DFT results

When Cu₁₀Sn₃ [No. 176] is calculated with r2SCAN meta-GGA, the interband ε2 (3 eV) is 14 and the interband ε2 (5 eV) is 7.1.
We ran r2SCAN meta-GGA on Pd₃Ag₃Au₂ [No. 47] and found that its interband ε2 (3 eV) is 11 and its interband ε2 (5 eV) is 4.6.
When MgSn₄ [No. 139] is calculated with r2SCAN meta-GGA, the interband ε2 (0.5 eV) is 22, the interband ε2 (0.75 eV) is 21, the interband ε2 (1 eV) is 20, the interband ε2 (1.25 eV) is 26, the interband ε2 (1.5 eV) is 24 and the interband ε2 (2 eV) is 19.
We ran r2SCAN meta-GGA on Ba₂Ca₃Rh₂ [No. 12] and found that its interband ε2 (0.5 eV) is 43, its interband ε2 (0.75 eV) is 26, its interband ε2 (1 eV) is 20, its interband ε2 (1.25 eV) is 17, its interband ε2 (1.5 eV) is 18 and its interband ε2 (2 eV) is 16.
When CaZr₄Ru₅ [No. 123] is calculated with r2SCAN meta-GGA, the interband ε2 (0.5 eV) is 45, the interband ε2 (0.75 eV) is 29, the interband ε2 (1 eV) is 21, the interband ε2 (1.25 eV) is 26, the interband ε2 (1.5 eV) is 27 and the interband ε2 (2 eV) is 17.
We ran r2SCAN meta-GGA on Mg₂Au₃Al [No. 65] and found that its interband ε2 (0.5 eV) is 68, its interband ε2 (0.75 eV) is 51, its interband ε2 (1 eV) is 37, its interband ε2 (1.25 eV) is 39, its interband ε2 (1.5 eV) is 29 and its interband ε2 (2 eV) is 20.
When Nb₂PdSe₄S₂ [No. 12] is calculated with r²SCAN+rVV10, the interband ε2 (0.5 eV) is 13, the interband ε2 (0.75 eV) is 11, the interband ε2 (1 eV) is 6.6, the interband ε2 (1.25 eV) is 7.5, the interband ε2 (1.5 eV) is 5.9 and the interband ε2 (2 eV) is 8.8.
When Nb₂PtZn₃ [No. 194] is calculated with r2SCAN meta-GGA, the interband ε2 (3 eV) is 14 and the interband ε2 (5 eV) is 5.6.
When LaPd₅ [No. 65] is calculated with r2SCAN meta-GGA, the interband ε2 (0.5 eV) is 33, the interband ε2 (0.75 eV) is 27, the interband ε2 (1 eV) is 23, the interband ε2 (1.25 eV) is 25, the interband ε2 (1.5 eV) is 25 and the interband ε2 (2 eV) is 20.
We ran r2SCAN meta-GGA on MAB phase manganese aluminium boride and found that its interband ε2 (3 eV) is 13 and its interband ε2 (5 eV) is 9.1.
When ScZr2Ir3 [P4/mmm] is calculated with r2SCAN meta-GGA, the interband ε2 (3 eV) is 13 and the interband ε2 (5 eV) is 13.
We ran r2SCAN meta-GGA on La2Ir2AsPO2 [P4mm] and found that its interband ε2 (3 eV) is 8.6 and its interband ε2 (5 eV) is 6.0.
When YZrIr2Ga4 [Amm2] is calculated with r2SCAN meta-GGA, the interband ε2 (0.5 eV) is 63, the interband ε2 (0.75 eV) is 30, the interband ε2 (1 eV) is 25, the interband ε2 (1.25 eV) is 21, the interband ε2 (1.5 eV) is 22 and the interband ε2 (2 eV) is 17.
When CaZnIn₂ [No. 63] is calculated with r2SCAN meta-GGA, the interband ε2 (3 eV) is 16 and the interband ε2 (5 eV) is 3.7.
When LaIn₂Sn₂ [No. 63] is calculated with r2SCAN meta-GGA, the interband ε2 (3 eV) is 13 and the interband ε2 (5 eV) is 4.7.
We ran r2SCAN meta-GGA on Sr₂Cu₄GeAs₃ [No. 115] and found that its interband ε2 (3 eV) is 11 and its interband ε2 (5 eV) is 8.1.